Simulation summary

Calculations on W on Hf's site near the interface of monoclinic HfO2(001) on amorphous SiO2 (m-HfO2, 1.1 Å from interface 2, 7×O coordination) with HISS (remark: one site in one model; the same calculation in HSE06 missed its lab check) yield a transition level above valence band of monoclinic HfO2 (+2/+1) of 3.41 eV, a transition level above valence band of monoclinic HfO2 (+1/0) of 4.21 eV and a transition level above valence band of monoclinic HfO2 (0/-1) of 5.75 eV.